First-principles data

Ga/Sb co-substituted anatase TiO₂ with 2 Ga and 2 Sb on the Ti sublattice per 8 f.u., lowest arrangement found, stress-free, space group P2, the ideal anatase cell's axes a ≤ b
functional: r2SCAN+rVV10
remark: this method missed its lab check
a-axis soft-mode frequency: 275 cm⁻¹
soft phonon frequency for polarization along b: 275 cm⁻¹
soft-mode frequency along the c axis: 179 cm⁻¹
Δε_soft/ε_ion along a: 0.32
proportion of the ionic dielectric response along b arising from the soft phonon: 0.32
soft-mode dielectric strength normalised to the sum over all polar phonons (E ∥ c): 0.18

anatase TiO₂ supercell of 12 formula units with 2 Ti replaced by La and 1 O vacancy, lowest arrangement found, stress-free, space group P1, the ideal anatase cell's axes a ≤ b
functional: r2SCAN+rVV10
remark: this method missed its lab check; the anatase cell is partly reconstructed
a-axis soft-mode frequency: 279 cm⁻¹
soft phonon frequency for polarization along b: 276 cm⁻¹
soft-mode frequency along the c axis: 274 cm⁻¹
Δε_soft/ε_ion along a: 0.09
proportion of the ionic dielectric response along b arising from the soft phonon: 0.15
soft-mode dielectric strength normalised to the sum over all polar phonons (E ∥ c): 0.07

superlattice of alternating rutile TiO₂ and SnO₂ layers in the (001) orientation, 1 and 3 cation planes in turn, stress-free, space group Cmmm, the ideal rutile cell's axes a ≤ b
functional: DFT-LDA
remark: the same calculation in r2SCAN+rVV10 missed its lab check; undoped rutile TiO2 comes out much too soft
a-axis soft-mode frequency: 217 cm⁻¹
soft phonon frequency for polarization along b: 217 cm⁻¹
soft-mode frequency along the c axis: 143 cm⁻¹
Δε_soft/ε_ion along a: 0.28
proportion of the ionic dielectric response along b arising from the soft phonon: 0.28
soft-mode dielectric strength normalised to the sum over all polar phonons (E ∥ c): 0.12

Ba-doped SrTiO₃ perovskite (3 Ba replacing Sr per 4 f.u.), lowest arrangement found, (001) film clamped to the lattice of SrMoO3, space group Pm, pseudocubic axes a ≤ b
functional: DFT-LDA
remark: the same calculation in r2SCAN+rVV10 missed its lab check; for one orientation of the dopants; the cell is polar, so this may be a frozen ferroelectric's response; r2SCAN+rVV10 missed a lab check of how strain shifts anatase's soft mode; omits the quantum motion that keeps real SrTiO3 non-polar
a-axis soft-mode frequency: 93 cm⁻¹
soft phonon frequency for polarization along b: 93 cm⁻¹
soft-mode frequency along the c axis: 126 cm⁻¹
Δε_soft/ε_ion along a: 0.26
proportion of the ionic dielectric response along b arising from the soft phonon: 0.26
soft-mode dielectric strength normalised to the sum over all polar phonons (E ∥ c): 0.19

RP-phase Sr₅Ti₄O₁₃, (001) film clamped to the lattice of SrRuO3, space group Ccc2, the ideal Ruddlesden-Popper cell's axes a ≤ b
functional: r2SCAN+rVV10
remark: this method missed its lab check; functionals disagree on whether it's polar; the cell is polar, so this may be a frozen ferroelectric's response; its symmetry isn't settled; r2SCAN+rVV10 missed a lab check of how strain shifts anatase's soft mode
a-axis soft-mode frequency: 33 cm⁻¹
soft phonon frequency for polarization along b: 33 cm⁻¹
soft-mode frequency along the c axis: 174 cm⁻¹
Δε_soft/ε_ion along a: 0.62
proportion of the ionic dielectric response along b arising from the soft phonon: 0.62
soft-mode dielectric strength normalised to the sum over all polar phonons (E ∥ c): 0.16

SrHfO₃ perovskite with 1 Ca on Hf sites and 1 oxygen vacancy per 8 f.u., lowest arrangement found, stress-free, space group P1, pseudocubic axes a ≤ b ≤ c
functional: r2SCAN+rVV10
remark: this method missed its lab check
a-axis soft-mode frequency: 46 cm⁻¹
soft phonon frequency for polarization along b: 206 cm⁻¹
soft-mode frequency along the c axis: 73 cm⁻¹
Δε_soft/ε_ion along a: 0.15
proportion of the ionic dielectric response along b arising from the soft phonon: 0.11
soft-mode dielectric strength normalised to the sum over all polar phonons (E ∥ c): 0.09

TiO₂:Ga,Ta (rutile, 1 Ga_Ti + 1 Ta_Ti in 16 f.u.), lowest arrangement found, stress-free, space group Fmmm, the ideal rutile cell's axes a ≤ b
functional: r2SCAN+rVV10
remark: this method missed its lab check; undoped rutile TiO2 comes out much too soft
a-axis soft-mode frequency: 52 cm⁻¹
soft phonon frequency for polarization along b: 52 cm⁻¹
soft-mode frequency along the c axis: 65 cm⁻¹
Δε_soft/ε_ion along a: 0.29
proportion of the ionic dielectric response along b arising from the soft phonon: 0.29
soft-mode dielectric strength normalised to the sum over all polar phonons (E ∥ c): 0.31

perovskite SrZrO3, (001) film at 0% biaxial strain, space group Pnma, pseudocubic axes a ≤ b
functional: DFT (PBEsol)
remark: the same calculation in r2SCAN+rVV10 missed its lab check; r2SCAN+rVV10 missed a lab check of how strain shifts anatase's soft mode
a-axis soft-mode frequency: 142 cm⁻¹
soft phonon frequency for polarization along b: 104 cm⁻¹
soft-mode frequency along the c axis: 142 cm⁻¹
Δε_soft/ε_ion along a: 0.14
proportion of the ionic dielectric response along b arising from the soft phonon: 0.25
soft-mode dielectric strength normalised to the sum over all polar phonons (E ∥ c): 0.13

rutile TiO2 with 1 Sn for Ti in 8 formula units, (110) film at -2% biaxial strain, space group C2/m, the ideal rutile cell's axes a ≤ b
functional: DFT-LDA
remark: the same calculation in r2SCAN+rVV10 missed its lab check; r2SCAN+rVV10 missed a lab check of how strain shifts anatase's soft mode; undoped rutile TiO2 comes out much too soft
a-axis soft-mode frequency: 69 cm⁻¹
soft phonon frequency for polarization along b: 69 cm⁻¹
soft-mode frequency along the c axis: 219 cm⁻¹
Δε_soft/ε_ion along a: 0.13
proportion of the ionic dielectric response along b arising from the soft phonon: 0.13
soft-mode dielectric strength normalised to the sum over all polar phonons (E ∥ c): 0.14

rutile TiO₂, (111) film clamped to the lattice of SnO2, space group Cc, the ideal rutile cell's axes a ≤ b
functional: DFT-LDA
remark: the same calculation in r2SCAN+rVV10 missed its lab check; the cell is polar, so this may be a frozen ferroelectric's response; r2SCAN+rVV10 missed a lab check of how strain shifts anatase's soft mode; undoped rutile TiO2 comes out much too soft
a-axis soft-mode frequency: 95 cm⁻¹
soft phonon frequency for polarization along b: 95 cm⁻¹
soft-mode frequency along the c axis: 93 cm⁻¹
Δε_soft/ε_ion along a: 0.29
proportion of the ionic dielectric response along b arising from the soft phonon: 0.29
soft-mode dielectric strength normalised to the sum over all polar phonons (E ∥ c): 0.59

rutile TiO₂ with 2 Ti replaced by La and 1 oxygen vacancy in a supercell of 8 formula units, lowest arrangement found, (001) film at 0% biaxial strain, space group P1, the ideal rutile cell's axes a ≤ b
functional: DFT-LDA
remark: the same calculation in r2SCAN+rVV10 missed its lab check; the rutile cell is partly reconstructed; r2SCAN+rVV10 missed a lab check of how strain shifts anatase's soft mode; undoped rutile TiO2 comes out much too soft
a-axis soft-mode frequency: 180 cm⁻¹
soft phonon frequency for polarization along b: 227 cm⁻¹
soft-mode frequency along the c axis: 355 cm⁻¹
Δε_soft/ε_ion along a: 0.14
proportion of the ionic dielectric response along b arising from the soft phonon: 0.14
soft-mode dielectric strength normalised to the sum over all polar phonons (E ∥ c): 0.13

rutile TiO₂ with 2 Ti replaced by Al and 1 oxygen vacancy in a supercell of 16 formula units, lowest arrangement found, (110) film clamped to the lattice of RuO2, space group Cm, the ideal rutile cell's axes a ≤ b
functional: r2SCAN+rVV10
remark: this method missed its lab check; the rutile cell can't hold a distortion that may lower it; for one orientation of the dopants; the cell is polar, so this may be a frozen ferroelectric's response; r2SCAN+rVV10 missed a lab check of how strain shifts anatase's soft mode; undoped rutile TiO2 comes out much too soft
a-axis soft-mode frequency: 101 cm⁻¹
soft phonon frequency for polarization along b: 101 cm⁻¹
soft-mode frequency along the c axis: 103 cm⁻¹
Δε_soft/ε_ion along a: 0.13
proportion of the ionic dielectric response along b arising from the soft phonon: 0.13
soft-mode dielectric strength normalised to the sum over all polar phonons (E ∥ c): 0.20

TiO₂ (rutile phase, 8-f.u. supercell, 1 Ti replaced with Ge), stress-free, space group C2/m, the ideal rutile cell's axes a ≤ b
functional: DFT (PBEsol)
remark: the same calculation in r2SCAN+rVV10 missed its lab check; undoped rutile TiO2 comes out much too soft
a-axis soft-mode frequency: 67 cm⁻¹
soft phonon frequency for polarization along b: 67 cm⁻¹
soft-mode frequency along the c axis: 96 cm⁻¹
Δε_soft/ε_ion along a: 0.34
proportion of the ionic dielectric response along b arising from the soft phonon: 0.34
soft-mode dielectric strength normalised to the sum over all polar phonons (E ∥ c): 0.57

rutile TiO2 with 1 Nd for Ti and 1 Ta for Ti in 8 formula units, lowest arrangement found, stress-free, space group P1, the ideal rutile cell's axes a ≤ b
functional: DFT (PBEsol)
remark: the same calculation in r2SCAN+rVV10 missed its lab check; functionals give different forms of the rutile cell; the cell is polar, so this may be a frozen ferroelectric's response; undoped rutile TiO2 comes out much too soft
a-axis soft-mode frequency: 227 cm⁻¹
soft phonon frequency for polarization along b: 210 cm⁻¹
soft-mode frequency along the c axis: 101 cm⁻¹
Δε_soft/ε_ion along a: 0.17
proportion of the ionic dielectric response along b arising from the soft phonon: 0.14
soft-mode dielectric strength normalised to the sum over all polar phonons (E ∥ c): 0.33

perovskite-type LaAlO₃, (111) film at -2% biaxial strain, space group C2/m, pseudocubic axes a ≤ b ≤ c
functional: DFT-LDA
remark: the same calculation in r2SCAN+rVV10 missed its lab check; r2SCAN+rVV10 missed a lab check of how strain shifts anatase's soft mode
a-axis soft-mode frequency: 185 cm⁻¹
soft phonon frequency for polarization along b: 185 cm⁻¹
soft-mode frequency along the c axis: 185 cm⁻¹
Δε_soft/ε_ion along a: 0.46
proportion of the ionic dielectric response along b arising from the soft phonon: 0.20
soft-mode dielectric strength normalised to the sum over all polar phonons (E ∥ c): 0.17

SrHfO₃ (perovskite, 8 f.u.) with 1 Y-for-Hf and 1 Nb-for-Hf substitutions, lowest arrangement found, stress-free, space group P-1, pseudocubic axes a ≤ b ≤ c
functional: DFT (PBEsol)
remark: the same calculation in r2SCAN+rVV10 missed its lab check
a-axis soft-mode frequency: 76 cm⁻¹
soft phonon frequency for polarization along b: 80 cm⁻¹
soft-mode frequency along the c axis: 138 cm⁻¹
Δε_soft/ε_ion along a: 0.10
proportion of the ionic dielectric response along b arising from the soft phonon: 0.22
soft-mode dielectric strength normalised to the sum over all polar phonons (E ∥ c): 0.15

Ba-doped SrTiO₃ perovskite (3 Ba replacing Sr per 4 f.u.), lowest arrangement found, (001) film at +2% biaxial strain, space group Pmm2, pseudocubic axes a ≤ b
functional: r2SCAN+rVV10
remark: this method missed its lab check; for one orientation of the dopants; the cell is polar, so this may be a frozen ferroelectric's response; r2SCAN+rVV10 missed a lab check of how strain shifts anatase's soft mode; omits the quantum motion that keeps real SrTiO3 non-polar
a-axis soft-mode frequency: 157 cm⁻¹
soft phonon frequency for polarization along b: 157 cm⁻¹
soft-mode frequency along the c axis: 133 cm⁻¹
Δε_soft/ε_ion along a: 0.18
proportion of the ionic dielectric response along b arising from the soft phonon: 0.18
soft-mode dielectric strength normalised to the sum over all polar phonons (E ∥ c): 0.26

TiO₂ (structure type: anatase), (112) film at +2% biaxial strain, space group C2/c, the ideal anatase cell's axes a ≤ b
functional: r2SCAN+rVV10
remark: this method missed its lab check; r2SCAN+rVV10 missed a lab check of how strain shifts anatase's soft mode
a-axis soft-mode frequency: 226 cm⁻¹
soft phonon frequency for polarization along b: 226 cm⁻¹
soft-mode frequency along the c axis: 328 cm⁻¹
Δε_soft/ε_ion along a: 0.47
proportion of the ionic dielectric response along b arising from the soft phonon: 0.47
soft-mode dielectric strength normalised to the sum over all polar phonons (E ∥ c): 0.95

rutile TiO₂ with 2 Ti replaced by Sc and 1 oxygen vacancy in a supercell of 16 formula units, lowest arrangement found, stress-free, space group P1, the ideal rutile cell's axes a ≤ b
functional: DFT-LDA
remark: the same calculation in r2SCAN+rVV10 missed its lab check; the rutile cell can't hold a distortion that may lower it; the cell is polar, so this may be a frozen ferroelectric's response; undoped rutile TiO2 comes out much too soft
a-axis soft-mode frequency: 165 cm⁻¹
soft phonon frequency for polarization along b: 197 cm⁻¹
soft-mode frequency along the c axis: 39 cm⁻¹
Δε_soft/ε_ion along a: 0.10
proportion of the ionic dielectric response along b arising from the soft phonon: 0.16
soft-mode dielectric strength normalised to the sum over all polar phonons (E ∥ c): 0.80

rutile TiO2 with 4 interstitial H and 1 Ti vacancy in 8 formula units, lowest arrangement found, stress-free, space group P1, the ideal rutile cell's axes a ≤ b
functional: DFT-LDA
remark: the same calculation in r2SCAN+rVV10 missed its lab check; undoped rutile TiO2 comes out much too soft
a-axis soft-mode frequency: 86 cm⁻¹
soft phonon frequency for polarization along b: 86 cm⁻¹
soft-mode frequency along the c axis: 160 cm⁻¹
Δε_soft/ε_ion along a: 0.24
proportion of the ionic dielectric response along b arising from the soft phonon: 0.37
soft-mode dielectric strength normalised to the sum over all polar phonons (E ∥ c): 0.19

perovskite-type GdScO₃, (001) film at +3% biaxial strain, space group Cc, pseudocubic axes a ≤ b
functional: r2SCAN+rVV10
remark: this method missed its lab check; r2SCAN+rVV10 missed a lab check of how strain shifts anatase's soft mode
a-axis soft-mode frequency: 282 cm⁻¹
soft phonon frequency for polarization along b: 282 cm⁻¹
soft-mode frequency along the c axis: 187 cm⁻¹
Δε_soft/ε_ion along a: 0.23
proportion of the ionic dielectric response along b arising from the soft phonon: 0.24
soft-mode dielectric strength normalised to the sum over all polar phonons (E ∥ c): 0.17

rutile TiO2 with 1 Er for Ti and 1 interstitial H in 8 formula units, lowest arrangement found, stress-free, space group P1, the ideal rutile cell's axes a ≤ b
functional: DFT-LDA
remark: the same calculation in r2SCAN+rVV10 missed its lab check; undoped rutile TiO2 comes out much too soft
a-axis soft-mode frequency: 181 cm⁻¹
soft phonon frequency for polarization along b: 181 cm⁻¹
soft-mode frequency along the c axis: 105 cm⁻¹
Δε_soft/ε_ion along a: 0.25
proportion of the ionic dielectric response along b arising from the soft phonon: 0.46
soft-mode dielectric strength normalised to the sum over all polar phonons (E ∥ c): 0.26

rutile TiO₂ with 1 Ti replaced by Sr and 1 oxygen vacancy in a supercell of 8 formula units, lowest arrangement found, stress-free, space group Cm, the ideal rutile cell's axes a ≤ b
functional: DFT-LDA
remark: the same calculation in r2SCAN+rVV10 missed its lab check; the cell is polar, so this may be a frozen ferroelectric's response; its symmetry isn't settled; undoped rutile TiO2 comes out much too soft
a-axis soft-mode frequency: -13 cm⁻¹
soft phonon frequency for polarization along b: -13 cm⁻¹
soft-mode frequency along the c axis: 285 cm⁻¹
Δε_soft/ε_ion along a: 0.39
proportion of the ionic dielectric response along b arising from the soft phonon: 0.39
soft-mode dielectric strength normalised to the sum over all polar phonons (E ∥ c): 0.14

perovskite-type CaTiO₃, (111) film clamped to the lattice of SrRuO3, space group Pc, pseudocubic axes a ≤ b ≤ c
functional: DFT (PBEsol)
remark: the same calculation in r2SCAN+rVV10 missed its lab check; the cell is polar, so this may be a frozen ferroelectric's response; r2SCAN+rVV10 missed a lab check of how strain shifts anatase's soft mode
a-axis soft-mode frequency: 75 cm⁻¹
soft phonon frequency for polarization along b: 75 cm⁻¹
soft-mode frequency along the c axis: 122 cm⁻¹
Δε_soft/ε_ion along a: 0.32
proportion of the ionic dielectric response along b arising from the soft phonon: 0.32
soft-mode dielectric strength normalised to the sum over all polar phonons (E ∥ c): 0.25

anatase TiO₂:Ge (7 Ge_Ti per 8 f.u.), one quasi-random cell, stress-free, space group P-42m, the ideal anatase cell's axes a ≤ b
functional: DFT (PBEsol)
remark: the same calculation in r2SCAN+rVV10 missed its lab check
a-axis soft-mode frequency: 298 cm⁻¹
soft phonon frequency for polarization along b: 298 cm⁻¹
soft-mode frequency along the c axis: 483 cm⁻¹
Δε_soft/ε_ion along a: 0.62
proportion of the ionic dielectric response along b arising from the soft phonon: 0.62
soft-mode dielectric strength normalised to the sum over all polar phonons (E ∥ c): 0.85

rutile TiO₂ with 1 Ti replaced by Mg and 1 oxygen vacancy in a supercell of 8 formula units, lowest arrangement found, (101) film clamped to the lattice of SnO2, space group P1, the ideal rutile cell's axes
functional: DFT (PBEsol)
remark: the same calculation in r2SCAN+rVV10 missed its lab check; for one orientation of the dopants; the cell is polar, so this may be a frozen ferroelectric's response; r2SCAN+rVV10 missed a lab check of how strain shifts anatase's soft mode; undoped rutile TiO2 comes out much too soft
a-axis soft-mode frequency: 73 cm⁻¹
soft phonon frequency for polarization along b: 189 cm⁻¹
soft-mode frequency along the c axis: 73 cm⁻¹
Δε_soft/ε_ion along a: 0.22
proportion of the ionic dielectric response along b arising from the soft phonon: 0.46
soft-mode dielectric strength normalised to the sum over all polar phonons (E ∥ c): 0.73

anatase TiO₂:Ce (1 Ce_Ti per 8 f.u.), stress-free, space group Cmm2, the ideal anatase cell's axes a ≤ b
functional: DFT-LDA
remark: the same calculation in r2SCAN+rVV10 missed its lab check; functionals give different space groups; the cell is polar, so this may be a frozen ferroelectric's response
a-axis soft-mode frequency: 61 cm⁻¹
soft phonon frequency for polarization along b: 87 cm⁻¹
soft-mode frequency along the c axis: 266 cm⁻¹
Δε_soft/ε_ion along a: 0.35
proportion of the ionic dielectric response along b arising from the soft phonon: 0.12
soft-mode dielectric strength normalised to the sum over all polar phonons (E ∥ c): 0.12

rutile TiO2 with 1 Be for Ti and 2 F for O in 8 formula units, lowest arrangement found, stress-free, space group Cm, the ideal rutile cell's axes a ≤ b
functional: DFT-LDA
remark: the same calculation in r2SCAN+rVV10 missed its lab check; the cell is polar, so this may be a frozen ferroelectric's response; undoped rutile TiO2 comes out much too soft
a-axis soft-mode frequency: 89 cm⁻¹
soft phonon frequency for polarization along b: 113 cm⁻¹
soft-mode frequency along the c axis: 96 cm⁻¹
Δε_soft/ε_ion along a: 0.13
proportion of the ionic dielectric response along b arising from the soft phonon: 0.11
soft-mode dielectric strength normalised to the sum over all polar phonons (E ∥ c): 0.12

rutile TiO₂ supercell (8 formula units) containing 2 interstitial H plus 1 Ca substituting for Ti, lowest arrangement found, stress-free, space group Cm, the ideal rutile cell's axes a ≤ b
functional: DFT (PBEsol)
remark: the same calculation in r2SCAN+rVV10 missed its lab check; undoped rutile TiO2 comes out much too soft
a-axis soft-mode frequency: 152 cm⁻¹
soft phonon frequency for polarization along b: 152 cm⁻¹
soft-mode frequency along the c axis: 101 cm⁻¹
Δε_soft/ε_ion along a: 0.12
proportion of the ionic dielectric response along b arising from the soft phonon: 0.17
soft-mode dielectric strength normalised to the sum over all polar phonons (E ∥ c): 0.16

rutile cell of 16 TiO₂ formula units with substitution of 1 Mg for Ti and 2 F for O, lowest arrangement found, stress-free, space group Cm, the ideal rutile cell's axes a ≤ b
functional: DFT (PBEsol)
remark: the same calculation in r2SCAN+rVV10 missed its lab check; functionals disagree on whether it's polar; the soft mode is very sensitive to the pseudopotentials; the cell is polar, so this may be a frozen ferroelectric's response; undoped rutile TiO2 comes out much too soft
a-axis soft-mode frequency: 37 cm⁻¹
soft phonon frequency for polarization along b: 37 cm⁻¹
soft-mode frequency along the c axis: 68 cm⁻¹
Δε_soft/ε_ion along a: 0.59
proportion of the ionic dielectric response along b arising from the soft phonon: 0.59
soft-mode dielectric strength normalised to the sum over all polar phonons (E ∥ c): 0.12

Zr-doped Sr₃Ti₂O₇ (Ruddlesden-Popper phase, 1 Ti replaced per 2 formula units), stress-free, space group C2, the ideal Ruddlesden-Popper cell's axes a ≤ b
functional: DFT (PBEsol)
remark: the same calculation in r2SCAN+rVV10 missed its lab check; the cell is polar, so this may be a frozen ferroelectric's response; its symmetry isn't settled
a-axis soft-mode frequency: -3 cm⁻¹
soft phonon frequency for polarization along b: -3 cm⁻¹
soft-mode frequency along the c axis: 193 cm⁻¹
Δε_soft/ε_ion along a: 0.74
proportion of the ionic dielectric response along b arising from the soft phonon: 0.80
soft-mode dielectric strength normalised to the sum over all polar phonons (E ∥ c): 0.22

a (001) superlattice of rutile TiO2 and HfO2, 1 and 3 cation planes in turn, stress-free, space group Cmmm, the ideal rutile cell's axes a ≤ b
functional: DFT (PBEsol)
remark: the same calculation in r2SCAN+rVV10 missed its lab check; undoped rutile TiO2 comes out much too soft
a-axis soft-mode frequency: 169 cm⁻¹
soft phonon frequency for polarization along b: 169 cm⁻¹
soft-mode frequency along the c axis: 82 cm⁻¹
Δε_soft/ε_ion along a: 0.36
proportion of the ionic dielectric response along b arising from the soft phonon: 0.36
soft-mode dielectric strength normalised to the sum over all polar phonons (E ∥ c): 0.32